PBEsol gives ordered Cd0.25Zn0.5Hg0.25Se0.25Te0.75 (Cm) a formation enthalpy of -0.36 eV per atom. PET-MAD-S 1.6 (machine-learned potential) gives Ca3PBr3 (Pm-3m) a formation enthalpy of -2.12 eV per atom. LDA gives magnesium yttrium oxide (MgY3O) (Pm-3m) a formation enthalpy of -1.41 eV per atom. r2SCAN+SOC gives tantalum molybdenum silicide (Ta3MoSi2) (Cmmm) (remark: doubtful: it includes the strain energy of another functional's geometry) a formation enthalpy of -0.25 eV per atom.